First-principles data

## HfIr4Al3 (P4/mmm)
DFT (LDA) results
calculated band gap: 0.00 eV

## As$_2$Cs$_3$Cu$_2$Rb (Pm)
DFT-HSE06 results
calculated band gap: 1.58 eV

## AgSbS (Pnma)
DFT-PBEsol results
calculated band gap: 0.00 eV

## MgO$_8$S$_2$Sr (P$\bar{3}$m1)
DFT-HSE06 results
calculated band gap: 7.70 eV

## CH$_2$N$_4$ (P1), at 4 GPa
HSE06+D3(BJ) results
calculated band gap: 6.37 eV

## CdCl$_3$Fr (Pm$\bar{3}$m), +0.75% shear strain between [110] and [001]
SG4 results
calculated band gap: 1.71 eV

## Ca$_4$F$_5$H$_3$ (P$\bar{4}$3m)
DFT-HSE06 results
calculated band gap: 6.33 eV

## AgBaH$_6$Ir (F$\bar{4}$3m), on the lattice of NaBaIrH6
DFT-r2SCAN results
calculated band gap: 3.55 eV

## AlAsGaN (P$\bar{4}$m2)
DFT-HSE06 results
calculated band gap: 0.00 eV

## lithium tetrachlorogallate (I$\bar{4}$)
DFT-r2SCAN results
remark: doubtful: it relaxed to a cell whose proportions differ from the given one's by over 8%
calculated band gap: 5.39 eV

## CSi$_5$ (I$\bar{4}$m2), +0.75% biaxial strain in the (001) plane
GFN1-xTB (tight binding) results
calculated band gap: 0.00 eV

## AuHfNbTa (I4/mmm)
DFT-HSE06 results
calculated band gap: 0.00 eV

## S$_7$SeSn$_4$ (Cm)
HISS results
calculated band gap: 2.00 eV

## CdHgSeTe (Pm)
DFT-HSE06 results
calculated band gap: 0.51 eV

## MoNbRu$_4$ (P$\bar{6}$m2), on the lattice of NbW4Mo
DFT-HSE06 results
calculated band gap: 0.00 eV

## C$_2$GaMo$_3$ (P6$_3$/mmc)
DFT-PBEsol results
calculated band gap: 0.00 eV